| Compound | Symmetry | Theory | Result |
|---|---|---|---|
| Al2Sr2Zn | C2/m | DFT (r2SCAN) | width of the photon-energy range with hyperbolic dispersion 0.00 eV; interband ε2 averaged over 800–2500 nm 30 |
| Cl2CsK2ORb | I4mm | r²SCAN+rVV10 shifted to the HSE06 gap | theoretical blueshift of the absorption onset from the bandgap 0.35 eV; absorption threshold for vertical transitions at α = 10 μm⁻¹ 5.56 eV; direct optical absorption coefficient α at λ = 589 nm 0.00 per μm; ideal solar cell efficiency η (thickness L = 0.5 μm, direct absorption) 8.9 % |
| AsTe2Y3 | C2/m | r²SCAN+rVV10 | D(EF) 0.40 per eV per atom |
| Ge2MgNiO6 | P2_1/c | r²SCAN+U | energy offset ΔE to the next same-spin valence band 0.03 eV |
| Cl6InNpTl | P4_2nm | r²SCAN+U | mean Bader basin volume V_Bader of Tl 33.6 Å3; mean Bader basin volume V_Bader of In 32.0 Å3; mean Bader basin volume V_Bader of Np 18.6 Å3; mean Bader basin volume V_Bader of Cl 35.4 Å3 |
| SrBrCl | P21/m | r²SCAN+rVV10 | ΔEf -2.6 eV/atom |
| C17H16F2O2 | P-1 | r²SCAN+rVV10 | theoretical electronic band gap 3.8 eV |
| CrFe3O16V4 | C2 | r²SCAN+U | pressure coefficient of the band gap dE_g/dP -9.4 meV/GPa; theoretical slope of Eg versus the natural logarithm of volume 1.40 eV; theoretical direct-gap volume deformation potential aV 1.13 eV; logarithmic volume derivative of the magnetic moment 0.13; bulk modulus 149 GPa |